Computed values

compound & system & functional & Ω_rel at q = 0 [Å3] & min. slope of formation energy vs. (001) biaxial tensile strain across orientational variants of the defect, charge 0 [meV/%] & upper bound over defect orientations of the formation energy change per unit tensile biaxial strain in the (001) plane, defect charge 0 [meV/%] & strain derivative of the defect formation energy for uniaxial stress along [110] (tensile strain positive), charge state 0, minimum over defect orientations [meV/%] & highest slope of formation energy vs. tensile strain among defect orientations, uniaxial stress along [110], charge 0 [meV/%] \\
\hline
c-silicon & N–C complex (N_i–C_Si), minimum-energy configuration at every charge state & DFT-r2SCAN & -20.2 & 63 & 338 & 14 & 221 \\